{"compound": "diamond cubic Si", "system": "Ir_i, charge 0, spin 1/2, about Cs symmetry, nucleus: Ir with 6 Si at 2.33 to 2.44 Å, part of the defect, 2.33 Å from the atom with the most spin", "method": "DD-PBE0 on HSE06 geometries", "remark": "transition-metal guests' couplings missed their lab check; the orbital term is left out, and may be large; the isotropic part lacks core polarization", "axial ¹⁹³Ir hyperfine coupling b (A∥ = a + 2b) [MHz]": -4.16}
{"compound": "amorphous GaZnO_x (Ga/Zn = 1/2)", "system": "O atom (bonded to 2 Ga and 1 Zn; 2.84 Å from the defect) at interstitial H (charge -1; as a hydroxyl; nearest metals Ga at 2.3 Å, Ga at 2.5 Å, Ga at 2.6 Å, Zn at 3.1 Å and Zn at 3.1 Å)", "method": "HSE06 on r²SCAN geometries", "remark": "such values missed their lab check; a learned potential made the glass; metals trap two of the electrons, and in HSE06 such forms are almost never as stable as charge +1; the sign means little, as η is near 1", "C_Q(¹⁷O) [MHz]": 4.36}
{"compound": "Hhfac adsorbed on Rh(211)", "system": "Hhfac: hexafluoroacetylacetone (enol)", "method": "r²SCAN+rVV10//rev-vdW-DF2", "remark": "the same calculation in rev-vdW-DF2 missed its lab check on binding energies; the slab's lower magnetic state isn't used", "ΔG_ads (harmonic approximation, 200 °C, 10 Pa) [eV]": -1.31, "ΔG_ads (harmonic approximation, 300 °C, 10 Pa) [eV]": -1.01, "ΔG_ads (harmonic approximation, 400 °C, 10 Pa) [eV]": -0.71}
{"compound": "polar orthorhombic (Pca21) ZrO2 with Cd on 3.12% of the cation sites and compensating vacancies on 1.56% of the O sites", "system": "stress-free, one quasi-random Zr31CdO63 cell, uniform polarization reversal through the tetragonal structure", "method": "r²SCAN+rVV10", "remark": "not checked against measurements", "polarization switching barrier [meV per formula unit]": 32.1, "energy difference between the reversed and initial states at fixed dopant positions [meV per formula unit]": 10.2, "half of the polarisation reversal 2P_s along the c-axis [μC/cm²]": 49.3}
{"compound": "clean (110)-oriented NiAl surface", "system": "N atom (bonded to H and 2 C, and to Al of the surface) of intact adsorbed HNEtMe, coverage 1.08 per nm²", "method": "r²SCAN on r²SCAN+rVV10 geometries", "Bader effective charge of nitrogen in the ground state [e]": -1.31, "Q_Bader of N (final state, incl. core-hole charge) [e]": -1.28, "core-hole-induced increase in the adsorbate's Bader electron count (overestimates CT)": 0.33}
{"compound": "B-doped tetragonal (P42/nmc) ZrO2 with B on 12.5% of cation sites and compensating vacancies on 3.12% of O sites", "system": "stress-free, one quasi-random Zr28B4O62 cell", "method": "LDA", "remark": "not checked against measurements; the tetragonal cell is distorted, and is tetragonal only on average", "shortest lattice parameter of the pseudocubic cell [Å]": 4.952, "length of the middle pseudocubic axis [Å]": 5.006, "length of the longest pseudocubic cell edge [Å]": 5.174}
{"compound": "reaction Ni(Me-amd)2* + H* → Ni(Me-amd)* + HMe-amd* on Ni/Si-terminated NiSi(111)", "system": "HMe-amd: N,N'-dimethylacetamidine, Me-amd: N,N'-dimethylacetamidinate", "method": "rev-vdW-DF2", "remark": "this method missed its lab check", "activation energy relative to the separately adsorbed reactants [eV]": 1.67}
{"compound": "zincblende SiC", "system": "Be_Si, in its lowest form at each charge", "method": "HSE06", "remark": "the spin is unsure; not checked against measurements", "ε(0/-1) − E_VBM at ΔV/V = -1.5% (hydrostatic) [eV]": 0.455, "ε(0/-1) − E_VBM at ΔV/V = +1.5% (hydrostatic) [eV]": 0.450, "ε(0/-1) − E_VBM at -2% (001) biaxial strain, lowest-energy orientation [eV]": 0.430, "ε(0/-1) − E_VBM at +2% (001) biaxial strain, lowest-energy orientation [eV]": 0.349, "CTL (0/-1) from the valence band edge at -1% strain, [110] uniaxial loading, most favourable orientation [eV]": 0.388, "CTL (0/-1) from the valence band edge at +1% strain, [110] uniaxial loading, most favourable orientation [eV]": 0.436}